First-principles data

hexagonal Y8Pt (P-62m) by r²SCAN => mass density 5.49 g/cc
monoclinic Ga2ZrF6 (C2/m) by r²SCAN+rVV10 => mass density 3.71 g/cc
U2Ta6O19 (Cmcm) by r²SCAN+U => mass density 8.94 g/cc
monoclinic Sc2At2Cl (C2/m) by r²SCAN+rVV10 => mass density 5.52 g/cc, formation enthalpy with spin-orbit coupling -1.224 eV atom⁻¹
orthorhombic Mg3CrN3 (Cmcm) by r²SCAN => mass density 3.41 g/cc
titanite-type CaGe2O5 (C2/c) by r²SCAN (remark: elastically unstable) => mass density 4.83 g/cc; vs measured: CaGe2O5 (phase not stated): density 4.86 g/cm³
tetragonal spinel CuMn2O4 by r²SCAN+U => mass density 5.34 g/cc; vs measured: CuMn2O4 (Fd-3m): density 5.01 g/cm³
hexagonal YWGe3 (P63/mmc) by r²SCAN => mass density 8.62 g/cc
Y3Ru8B6 (Fmmm) by r²SCAN => mass density 8.32 g/cc
Co3Ga7 (Im-3m) by r²SCAN => mass density 7.52 g/cc
hexagonal YScSi4CN6 (P63mc) by r²SCAN => mass density 3.89 g/cc
monoclinic Sc4RuBi (C2/c) by r²SCAN (remark: elastically unstable) => mass density 5.73 g/cc
monoclinic Tl3Mo10O30 (C2/m) by r²SCAN+U => mass density 5.43 g/cc
monoclinic CaGeIrO5 (C2/c) by r²SCAN (remark: elastically unstable) => mass density 6.60 g/cc
monoclinic SrLaGaS4 (P21/m) by r²SCAN+rVV10 (remark: elastically unstable) => mass density 4.14 g/cc
monoclinic SrV7O12 (C2/m) by r²SCAN+U => mass density 5.06 g/cc
GaW4S8 (F-43m) by r²SCAN => mass density 7.58 g/cc
orthorhombic Sr5Ca (Pmmn) by r²SCAN => mass density 2.43 g/cc
Yb2SiS4 (P21/m) by r²SCAN => mass density 5.52 g/cc
orthorhombic Ag5MgS4 (Immm) by r²SCAN (remark: elastically unstable) => mass density 5.94 g/cc
CuNi3O6 (Cmmm) by r²SCAN+U => mass density 5.88 g/cc
trigonal K2Ga2O(BO3)2 (P321) by r²SCAN => mass density 3.16 g/cc
tetragonal PrSbTe (P4/nmm) by r²SCAN+rVV10 => mass density 7.15 g/cc
tetragonal Ca2Pt3AuSn4 (P-4m2) by r²SCAN => mass density 9.76 g/cc
orthorhombic Ba4CoTi2O10 (Cmce) by r²SCAN+U => mass density 5.79 g/cc
tetragonal ScHfIrAu (P4mm) by r²SCAN (remark: elastically unstable) => mass density 13.9 g/cc
monoclinic CaY2F8 (C2/m) by r²SCAN (remark: elastically unstable) => mass density 4.42 g/cc
tetragonal La2MgAu3Sn4 (P-4m2) by r²SCAN => mass density 9.20 g/cc
tetragonal La2Ni3CuGa4 (P-4m2) by r²SCAN (remark: elastically unstable) => mass density 7.52 g/cc
orthorhombic Ir2GaB (Cmcm) by r²SCAN (remark: elastically unstable) => mass density 15.6 g/cc
CaPdAs (Pnma) by r²SCAN => mass density 5.70 g/cc
La2Cu3InSn4 (P-4m2) by r²SCAN => mass density 7.66 g/cc